Computed values

MgGa₂Se₃Te (P1), P1 ordering, 50% unlike pairs | GGA-PBEsol | calculated band gap: 1.61 eV
LiMgFeO₃ (Imm2), +1.5% strain applied along the [001] axis | r²SCAN (remark: doubtful: two programs disagree under PBEsol) | calculated band gap: 1.49 eV
Mg2Cd2S3Se (Cmm2) | GGA-PBEsol | calculated band gap: 1.78 eV
Ag₂InSeS₂ (Cc), +3% equibiaxial strain in (001) | WC | calculated band gap: 0.00 eV
MnPtCu₂ (P4/mmm), at a pressure of 7.5 GPa | HSE | calculated band gap: 0.00 eV
Rb2TaBr6 (Fm-3m) | HSE | calculated band gap: 0.00 eV
SrVSb2 (R-3m) | PBEsol+DMFT | calculated band gap: 0.00 eV
MnPtNi₄ (Cmmm) | GGA-PBEsol | calculated band gap: 0.00 eV
ordered Cd₀.₆Hg₀.₄S₀.₂Se₀.₈ (R3m) | DFT-LDA | calculated band gap: 0.00 eV
AlGaS2 (Cm) | HSE06+D3 | calculated band gap: 2.46 eV
CsSnBiBr₆ (P3̄1m) | HSE | calculated band gap: 0.44 eV
ScTa₂Ga₄ (I4/mmm) | r²SCAN | calculated band gap: 0.00 eV
coesite (silica) (C2/c), -2% equibiaxial strain in (100) | evGW0@r2SCAN | calculated band gap: 9.34 eV; vs measured: unstrained SiO2 (quartz, P3121): band gap = 9.0 eV (approximate)
Ti4MnCu (P4/mmm) | optB86b-vdW | calculated band gap: 0.00 eV
Cu₂Ge₃Se₅ (R3̄m) | rev-vdW-DF2 | calculated band gap: 0.00 eV
SeTe (C2/m), +1% biaxial strain in the (001) plane | optPBE-vdW | calculated band gap: 0.00 eV; vs measured: unstrained Se0.5Te0.5 (alloy, P3121): optical gap = 0.75 eV (approximate, nominal composition, optical absorption)